When cubic Cl6Cs2LiSb (space group #225) is calculated with r²SCAN+rVV10, the highest NQR line (Cl) is 10.9 MHz.

When LiCoP$_3$O$_9$ (space group P2$_1$2$_1$2$_1$) is calculated with hybrid DFT (HSE06), the sizes of the largest moments within atomic spheres (Co) is 2.66 μB.

When La$_2$RhZn$_6$ (space group P$\bar{3}$m1) is calculated with DFT (r2SCAN), the states at the Fermi level is 0.61 per eV per atom.

When Sn2SeS3 (space group Pm) is calculated with r²SCAN+rVV10, the mean Bader charge (Sn) is 1.61 e, the mean Bader charge (Se) is -0.67 e and the mean Bader charge (S) is -0.85 e.

When NpCl$_4$ (space group I4$_1$/amd) is calculated with r²SCAN+U, the calculated band gap is 1.6 eV.

When Pb$_2$GeI$_6$ (space group R$\bar{3}$m) is calculated with hybrid DFT (HSE06), the calculated least direct gap is 2.43 eV, the calculated band gap with spin-orbit coupling is 2.13 eV and the calculated least direct gap with spin-orbit coupling is 2.13 eV.

We ran DFT (r2SCAN) on Co4PdS8 (space group C2/m) and found that its interband ε2 (0.5 eV) is 49, its interband ε2 (0.75 eV) is 31, its interband ε2 (1 eV) is 24, its interband ε2 (1.25 eV) is 18, its interband ε2 (1.5 eV) is 16 and its interband ε2 (2 eV) is 15.

We ran DFT (r2SCAN) on Y$_3$Rh$_4$Si$_4$ (space group Immm) and found that its absorption of a small sphere in water (400 to 700 nm) is 22 μm²/μm³ and its absorption of a small sphere in water (700 to 1350 nm) is 5.2 μm²/μm³.